Computed values

We ran r²SCAN+rVV10 on the reaction N-H* + Ru(C6H6)(chd) → N-Ru(C6H6)(chd·H)* (Ru(C6H6)(chd) = (benzene)(1,3-cyclohexadiene)ruthenium) at a full inhibitor layer of acetic acid (bound by AcOH + NH2* → C2H3O2* + NH3; 4.3 per nm²) on amorphous Si3N4 with 4.3 NH2 and 4.3 NH per nm² (1.16 nm² cell) (remark: a spectator ligand has slipped on or left its metal; one patch of a glass that a learned potential made; the slab has a lower form) and found that its reacting H-C distance at the transition state is 2.78 Å, its reacting Ru-N distance at the transition state is 2.08 Å, its reacting N-H distance at the transition state is 1.52 Å and its reacting Ru-C distance at the transition state is 2.18 Å. When the reaction O-H* + GaMe3 → O-GaMe2* + CH4 (GaMe3 = trimethylgallium) at a full inhibitor layer of (dimethylamino)trimethylsilane (bound by SiMe3(NMe2) + H* → SiC3H9* + C2H7N; 2.7 per nm²) on amorphous Al2O3 with 7.2 OH/nm² (in-plane cell area 1.11 nm²) is calculated with r²SCAN+rVV10 (remark: one patch of a glass that a learned potential made; the slab has a lower form), the reacting H-C distance at the transition state is 1.32 Å, the reacting Ga-O distance at the transition state is 2.94 Å, the reacting O-H distance at the transition state is 1.31 Å and the reacting Ga-C distance at the transition state is 2.26 Å. When the reaction O-H* + AlMe3 → O-AlMe2* + CH4 (AlMe3 = trimethylaluminium) at a full inhibitor layer of (dimethylamino)trimethylsilane (bound by SiMe3(NMe2) + H* → SiC3H9* + C2H7N; 2.8 per nm²) on amorphous SiO2 with 4.1 OH/nm² (in-plane cell area 1.45 nm²) is calculated with r²SCAN+rVV10 (remark: one patch of a glass that a learned potential made; the slab has a lower form), the reacting H-C distance at the transition state is 1.51 Å, the reacting Al-O distance at the transition state is 2.01 Å, the reacting O-H distance at the transition state is 1.12 Å and the reacting Al-C distance at the transition state is 2.08 Å. When the reaction O-H* + Hf(MeCp)2Me(OMe) → O-Hf(MeCp)2(OMe)* + CH4 (Hf(MeCp)2Me(OMe) = methoxo(methyl)bis(methylcyclopentadienyl)hafnium) at a full inhibitor layer of butylphosphonic acid (bound by BuPO3H2 + OH* → PC4H10O3* + H2O; 3.3 per nm²) on amorphous HfO2 with 6.7 OH/nm² (in-plane cell area 1.19 nm²) is calculated with r²SCAN+rVV10 (remark: a spectator ligand has slipped on or left its metal; an unconfirmed saddle; one patch of a glass that a learned potential made), the reacting H-C distance at the transition state is 1.43 Å, the reacting Hf-O distance at the transition state is 3.08 Å, the reacting O-H distance at the transition state is 1.23 Å and the reacting Hf-C distance at the transition state is 2.40 Å.